Computed values

RbBiTe2 (P63/mmc), neutral Rb interstitial, 32-atom cell, from the pure elements by PET-MAD-S 1.6 (machine-learned potential) -> formation energy 0.2 eV
Ga3Al2P5 (Cm) by HSE06@PBE -> calculated band gap 2.2 eV
SnBiSbTe₄ (C2/m), two-dimensional crystal, 1 ML by r2SCAN+rVV10 -> formation energy -0.2 eV/atom
Ni, Pd_Ni defect, 1 out of 27 by DFT (PBE) -> lattice constant a 3.539 Å, mean distance from the doped site to its 12 nearest neighbours 2.541 Å, change in volume per atom 1.895 %
WSSe (R3m), sheet, 1 layer by HSE06@PBE (remark: doubtful) -> electron affinity 3.6 eV
AlB₂N₃ (Cm), neutral V_N defect (next to 2 B), 30-atom simulation cell by DFT-LDA -> net spin moment of the cell 1 μB, largest spin moment on one atom 0.069 μB
otavite (CdCO3) (R-3c) by DFT (PBE) -> static dielectric constant 10
wurtzite MgTe (P63mc), (10-10) surface, 12.0 Å film by HSE06@PBE -> calculated band gap 3.2 eV; vs observed: bulk MgTe (β, wurtzite, P63mc): band gap = 3.49 eV (direct)